HSE06+D3(BJ) gives a sheet of AgSb2F12 (space group P-1) (2 layers) a work function φ of 10.25 eV.
DFT-r2SCAN predicts that Sn substituting for P (4-fold site) in CsCd4P3 (space group P4/mmm) (1 in 12) (remark: doubtful) has a total magnetization of the cell of 0.333 μB and a largest single-site spin moment (m_max) of 0.076 μB.
TASK gives Ca2SnSe4 (010) (space group Pbam, No. 55) (11.7 Å thin film) an electron affinity of 4.00 eV.
MVS gives a substitutional Mo impurity at the Cr site (Mo(Cr)) in WCr4Ga (space group F-43m, No. 216) (1 in every 16 substituted) a near-Fermi-level density of states (DOS, window half-width ≈ 0.4 eV) of 0.685 states/eV per atom.